First-principles data

formula & symmetry & functional & volume [Å³ per atom] \\
\hline
TaZrBa₂S₆ & #14 & r²SCAN & 24.0 \\